Al2Ta3W3 (R32, #155)
functional: PET-OMAD-S (machine-learned potential)
shear modulus (Hill average): 92.13 GPa
Young's modulus (Hill average): 240.4 GPa
elastic constant C11: 322.6 GPa
elastic constant C12: 140.0 GPa
elastic constant C13: 154.5 GPa
elastic constant C33: 305.1 GPa

Cd3HgMgTe5 (Imm2, #44)
functional: MACE-MPA-0 (machine-learned potential)
shear modulus (Hill average): 12.41 GPa
Young's modulus (Hill average): 33.14 GPa

GeNiPtSi (Pmn2_1, #31)
functional: PET-OMat-S (machine-learned potential)
shear modulus (Hill average): 51.45 GPa
Young's modulus (Hill average): 138.2 GPa

Co3Fe2Ni3Pd (P31m, #157)
functional: PET-OMat-S (machine-learned potential)
shear modulus (Hill average): 97.79 GPa
Young's modulus (Hill average): 251.6 GPa
highest zone-centre vibration of the computed cell: 276.0 cm⁻¹
energy of mixing from FeCoNi and PdCoNi in the P3m1 structure: -12.37 meV/atom